Calculated properties

Crystal, Symmetry, Method, Remark, Result
LaTe2, Pma2, HSE06 with spin–orbit coupling, -, undoped electrical conductivity over relaxation time along the c axis at 300 K 1.8 ×10¹⁸ per Ω m s; undoped electrical conductivity over relaxation time along the c axis at 600 K 2.3 ×10¹⁸ per Ω m s; undoped electrical conductivity over relaxation time along the c axis at 900 K 2.7 ×10¹⁸ per Ω m s
BaAg₂SiTe₂Se₂, "C2, no. 5", r2SCAN with spin–orbit coupling, "The undoped crystal's own electrons and holes change the coefficient by 10 μV/K or more up to 10¹⁸ per cm³ at 600 K and up to 10¹⁹ at 900 K, and the second set's often at heavier doping and lower temperature too. Those values hang on the gap, and on giving electrons and holes the same relaxation time. r2SCAN usually makes a gap too narrow. HSE06 gives these bands a gap of 0.93 eV", "σ/τ (undoped, 300 K) 3.5e-05 ×10¹⁸ per Ω m s; σ/τ (undoped, 600 K) 0.016 ×10¹⁸ per Ω m s; σ/τ (undoped, 900 K) 0.16 ×10¹⁸ per Ω m s"